{"compound": "Pb2ZrTiO6", "space_group": "R3m", "system": "Rh on Ti's site", "method": "r²SCAN with HSE06 band edges", "remark": "such peaks were too low in GaN", "PL band maximum ħω_max for radiative capture of a CBM electron in charge state 0 [eV]": 2.03}
{"compound": "Al substituting for Mo at the coincidence interface of tetragonal MoSi₂(110) with Ti-terminated TiN(111)", "system": "solute on the most compressed Mo site, one per 0.71 nm², 4:9 cell match, 0.1° rotation, TiN strain 0.9% and 0.6%", "method": "r2SCAN", "remark": "not checked against measurements; an idealized interface, with no sites tried inside the TiN", "segregation energy relative to a substitutional site in bulk MoSi₂ (negative = favorable segregation) [eV]": -0.08}
{"compound": "BPSG oxide with atomic ratios B/Si = 3/14 and P/Si = 2/14 (simulation cell Si₂₈B₆P₄O₇₅)", "system": "reaction P-O + HBr → P-Br + H-O of one molecule with one P-O bond, one site selected for low TS energy, d(P–O) = 1.56 Å, ∠P–O–B = 110°, attacked P with 4 O neighbors, leaving O with 1 B and 1 P", "method": "PBE0-D3(BJ) on r²SCAN+rVV10 geometries", "remark": "the glass is a bond-switching model; the molecule is no longer intact at the start", "calculated HOMO–LUMO gap of the reactant-complex cell at Γ [eV]": 6.24}
{"compound": "germanium", "system": "Fᵢ-S_Ge, total magnetization (μB): 1 for q = 0, 0 for q = -1", "method": "DD-r²SCAN + one-dimensional multiphonon theory with HSE06 coupling", "remark": "one charge is never the lowest (negative U); it has rearranged away from the named sites; one vibration describes it poorly; from an extrapolated curve; such values missed their lab check badly, and real capture can be far faster", "hole capture cross-section σ_p at 300 K via direct multiphonon emission, defect charge q = -1 before capture [cm²]": 1.1e-14}
{"compound": "Zr(NMe2)4 adsorbed on a free monolayer of WSe2", "system": "intact molecule, surface coverage 0.66 nm^-2", "method": "r²SCAN+rVV10", "net QTAIM charge of the adsorbate [e]": 0.01, "vacuum-level change caused by the adsorbate [eV]": -0.17}
{"compound": "SrF₂(s)", "space_group": "Fm-3m", "system": "etch reaction SrF2(s) + 2 Hacnac(g) → Sr(acnac)2(g) + 2 HF(g) (acnac = 4-iminopent-2-en-2-olate)", "method": "r²SCAN+rVV10", "overall reaction energy per removed atom [eV]": 4.58}
{"compound": "non-crystalline In-Ga oxide of metal composition In:Ga = 1:5", "system": "O atom (bonded to 3 Ga at 1.82 to 1.90 Å) (the higher in coupling of 2 such), pristine structure from quench run 4", "method": "r²SCAN with semicore states", "remark": "such values missed their lab check; a learned potential made the glass", "¹⁷O C_Q [MHz]": 5.04}
{"compound": "tantalum monocarbide", "space_group": "Fm-3m, no. 225", "system": "free-standing (100) slab, 0.67 nm thick,, 3-layer slab", "method": "RPBE on rescaled r²SCAN geometries", "density of states at the Fermi level [states/(eV atom)]": 0.315}
{"compound": "the aqueous cleavage of the Ga-O bond of GaF2(H2O)-OGa(OH)2(H2O) (a cluster model of Ga2O3) by HF", "system": "3 further explicit waters, etchant at 1 mol/L, a path on which the metal first binds the new group", "method": "LC-ωPBE-D3(BJ)/SMD//B3LYP-D4", "remark": "this method missed its lab check; the metal has fewer neighbors than in many solids, so may react far more easily than its film; the metal may hold too few waters; ωB97M-V's barriers on metals are below measured ones; forms with a further bridge, which can be much lower, were left out", "maximum Gibbs energy rise from the reactants or any minimum to a later transition state at 25 °C [kJ mol⁻¹]": 36.7, "log10 of the reaction rate per bond in 1/s from the Eyring equation at 25 °C with 1 M etchant": 6.4}
{"compound": "Hf₀.₅Zr₀.₅O₂:Ba (Pca2₁, 3.12% cation-site substitution, 1.56% of O sites vacant for charge balance)", "system": "(111) film, +2% biaxial strain, Zr₁₆Hf₁₅BaO₆₃ SQS cell, homogeneous polarization switching via Pbcm with O crossing the cation planes", "method": "r²SCAN+rVV10", "V‡ per cation site [Å3]": 34.02, "calculated E_g (at the transition state) [eV]": 4.07}
{"compound": "wurtzite AlN co-doped with Li (2.08% of cation sites) and Si (4.17% of cation sites)", "system": "zero stress, single Al₄₅Si₂LiN₄₈ SQS, homogeneous polarization switching via the nonpolar h-BN-like phase", "method": "HSE06 on r²SCAN+rVV10 geometries", "calculated E_g (at the transition state) [eV]": 4.58}
{"compound": "polar Pca2₁ Hf₀.₅Zr₀.₅O₂ with anion-site N at 3.12% and charge-compensating O vacancies at 1.56% of the O sites", "system": "epitaxially strained to the (001) plane of the polar phase at 0% biaxial strain, in its own lowest-energy orientation, single Hf₁₆Zr₁₆O₆₁N₂ SQS", "method": "HSE06 on r²SCAN+rVV10 geometries", "remark": "not checked against measurements", "HOMO energy relative to the polar Pca2_1 film, anion-aligned [eV]": 0.00, "E_CBM − E_CBM(polar Pca21 film), aligned at the anions [eV]": 0.00}